Calculated properties

We ran harmonic transition-state theory on optB88-vdW//rev-vdW-DF2 on the reaction hfac* + O* → CF3C(O)CC(CF3)O* + OH* on Ir(211) (hfac: hexafluoroacetylacetonate) (remark: the same calculation in rev-vdW-DF2 missed its lab check on barriers; a much lower path may exist) and found that its log10 k_fwd (s⁻¹ per site, unit coverages) at 200 °C is -3.7, its log10 k_fwd (s⁻¹ per site, unit coverages) at 300 °C is -0.7, its log10 k_fwd (s⁻¹ per site, unit coverages) at 400 °C is 1.4 and its log10 of the reverse rate coefficient in s⁻¹ per surface site at 300 °C, for unit coverages of the reacting species is -0.6.

We ran harmonic transition-state theory on RPBE//rev-vdW-DF2 on the reaction CHNH(a) → HCN(a) + H(a) on RhSi(011) in the MnP structure with Si termination (axes b < a < c) and found that its log10(k_f/s⁻¹) at 200 °C is -0.8, its log10(k_f/s⁻¹) at 300 °C is 1.6, its log10(k_f/s⁻¹) at 400 °C is 3.3 and its log10 of the reverse rate coefficient in s⁻¹ per surface site at 300 °C, for unit coverages of the reacting species is 4.6.

When the reaction Al(acac)(CH3)2* → Al(CH3)2* + acac* on Mo(110) (acac: acetylacetonate) is calculated with harmonic transition-state theory on r2SCAN+rVV10//rev-vdW-DF2 (remark: the same calculation in rev-vdW-DF2 missed its lab check on barriers), the log10(k_f/s⁻¹) at 200 °C is 7.7, the log10(k_f/s⁻¹) at 300 °C is 8.8, the log10(k_f/s⁻¹) at 400 °C is 9.5, the log10 of the reverse rate coefficient in s⁻¹ per surface site at 300 °C, for unit coverages of the reacting species is 11.4 and the log10 of the reactive sticking coefficient at 300 °C is 0.0.

We ran harmonic transition-state theory on RPBE//rev-vdW-DF2 on CHOH* → COH* + H* on the Si-terminated NbSi2(10-12) surface (remark: the surface itself rearranges) and found that its log10(k_f/s⁻¹) at 200 °C is 8.3, its log10(k_f/s⁻¹) at 300 °C is 9.3 and its log10(k_f/s⁻¹) at 400 °C is 10.0.

We ran harmonic transition-state theory on optB88-vdW//rev-vdW-DF2 on the H-transfer step from adsorbed CH3CHC(O)CHC to the Ru(0001) surface, CH3CHC(O)CHC* → CH3CC(O)CHC* + H* (remark: the same calculation in rev-vdW-DF2 missed its lab check on barriers) and found that its log10(k_f/s⁻¹) at 200 °C is 5.7, its log10(k_f/s⁻¹) at 300 °C is 7.0, its log10(k_f/s⁻¹) at 400 °C is 8.0 and its log10 of the reverse rate coefficient in s⁻¹ per surface site at 300 °C, for unit coverages of the reacting species is 7.9.

When Al(CH3)I* dissociation to AlI* + CH3* on Al3Ti(110)-Al is calculated with harmonic transition-state theory on r2SCAN+rVV10//rev-vdW-DF2 (remark: the same calculation in rev-vdW-DF2 missed its lab check on barriers), the log10(k_f/s⁻¹) at 200 °C is 7.4, the log10(k_f/s⁻¹) at 300 °C is 8.3, the log10(k_f/s⁻¹) at 400 °C is 8.9 and the log10 of the reverse rate coefficient in s⁻¹ per surface site at 300 °C, for unit coverages of the reacting species is 12.6.

When the step in which adsorbed NH3 and adsorbed I react to give adsorbed NH2 and adsorbed HI on Al/Rh-terminated RhAl(110) is calculated with harmonic transition-state theory on rev-vdW-DF2 (remark: this method missed its lab check on barriers), the log10 k_fwd (s⁻¹ per site, unit coverages) at 200 °C is -5.4, the log10 k_fwd (s⁻¹ per site, unit coverages) at 300 °C is -2.4, the log10 k_fwd (s⁻¹ per site, unit coverages) at 400 °C is -0.3 and the log10 of the reverse rate coefficient in s⁻¹ per surface site at 300 °C, for unit coverages of the reacting species is 11.9.

We ran harmonic transition-state theory on r2SCAN+rVV10//rev-vdW-DF2 on CH3N* → CH3* + N* on the Si-terminated CoSi2(111) surface (remark: the same calculation in rev-vdW-DF2 missed its lab check on barriers; the surface itself rearranges) and found that its log10(k_f/s⁻¹) at 200 °C is -11.4, its log10(k_f/s⁻¹) at 300 °C is -7.1 and its log10(k_f/s⁻¹) at 400 °C is -4.2.

We ran harmonic transition-state theory on RPBE//rev-vdW-DF2 on the H-transfer step from adsorbed CH3CH2CH2CH2 to the Rh(111) surface, CH3CH2CH2CH2* → CH3CH2CHCH2* + H* and found that its log10(k_f/s⁻¹) at 200 °C is 9.0, its log10(k_f/s⁻¹) at 300 °C is 9.7, its log10(k_f/s⁻¹) at 400 °C is 10.2 and its log10 of the reverse rate coefficient in s⁻¹ per surface site at 300 °C, for unit coverages of the reacting species is 7.6.

When the reaction Ru(acac)3* → Ru(acac)2* + acac* on Al-terminated RuAl(100) precovered with 1.2 acac per nm² (1.61 nm² cell, acac: acetylacetonate) is calculated with harmonic transition-state theory on RPBE//rev-vdW-DF2 (remark: the path may rise further; only an estimate, as no saddle converged; may be too fast, as any rise to the separated fragments isn't counted), the log10(k_f/s⁻¹) at 200 °C is 9.9, the log10(k_f/s⁻¹) at 300 °C is 10.3 and the log10(k_f/s⁻¹) at 400 °C is 10.6.

We ran harmonic transition-state theory on RPBE//rev-vdW-DF2 on Mo(NH2)Cl4* → MoCl4* + NH2* on the Mo/N-terminated β-Mo2N(001) surface and found that its log10(k_f/s⁻¹) at 200 °C is 2.9, its log10(k_f/s⁻¹) at 300 °C is 4.7, its log10(k_f/s⁻¹) at 400 °C is 5.9 and its log10 of the reverse rate coefficient in s⁻¹ per surface site at 300 °C, for unit coverages of the reacting species is 3.8.

We ran harmonic transition-state theory on r2SCAN+rVV10//rev-vdW-DF2 on the reaction CHC* → C2* + H* on Al/Sc-terminated Al3Sc(111) (remark: the same calculation in rev-vdW-DF2 missed its lab check on barriers; the surface itself rearranges) and found that its log10(k_f/s⁻¹) at 200 °C is 3.7, its log10(k_f/s⁻¹) at 300 °C is 5.4, its log10(k_f/s⁻¹) at 400 °C is 6.5 and its log10 of the reverse rate coefficient in s⁻¹ per surface site at 300 °C, for unit coverages of the reacting species is 2.8.

When CHNH2(ads) → CNH2(ads) + H(ads) on IrAl(110) with mixed Al/Ir termination is calculated with harmonic transition-state theory on RPBE//rev-vdW-DF2, the log10(k_f/s⁻¹) at 200 °C is 3.5, the log10(k_f/s⁻¹) at 300 °C is 5.1, the log10(k_f/s⁻¹) at 400 °C is 6.3 and the log10 of the reverse rate coefficient in s⁻¹ per surface site at 300 °C, for unit coverages of the reacting species is 1.2.

We ran harmonic transition-state theory on rev-vdW-DF2 on HCO* -> CO* + H* on PtSi(011) with Si termination, in the b < a < c setting (remark: this method missed its lab check on barriers) and found that its log10(k_f/s⁻¹) at 200 °C is 7.8, its log10(k_f/s⁻¹) at 300 °C is 9.0, its log10(k_f/s⁻¹) at 400 °C is 9.9 and its log10 of the reverse rate coefficient in s⁻¹ per surface site at 300 °C, for unit coverages of the reacting species is 6.6.

When the reaction Ni(dmap)2* → Ni(dmap)* + dmap* on Ni/Si-terminated NiSi(111) (dmap: 1-dimethylamino-2-propoxide) is calculated with harmonic transition-state theory on RPBE//rev-vdW-DF2 (remark: the surface itself rearranges; DFT didn't follow the whole path), the log10(k_f/s⁻¹) at 200 °C is 13.0, the log10(k_f/s⁻¹) at 300 °C is 13.1, the log10(k_f/s⁻¹) at 400 °C is 13.1, the log10 of the reverse rate coefficient in s⁻¹ per surface site at 300 °C, for unit coverages of the reacting species is -15.6 and the log10 of the reactive sticking coefficient at 300 °C is -2.4.

When the step in which adsorbed Co(C2H5)Cl and adsorbed H react to give adsorbed CoCl and adsorbed C2H6 on Al/Co-terminated CoAl(110) is calculated with harmonic transition-state theory on RPBE//rev-vdW-DF2 (remark: the program warned about an electronic state; only an estimate, as no saddle converged), the log10 k_fwd (s⁻¹ per site, unit coverages) at 200 °C is 10.1, the log10 k_fwd (s⁻¹ per site, unit coverages) at 300 °C is 10.7, the log10 k_fwd (s⁻¹ per site, unit coverages) at 400 °C is 11.1 and the log10 of the reverse rate coefficient in s⁻¹ per surface site at 300 °C, for unit coverages of the reacting species is 6.0.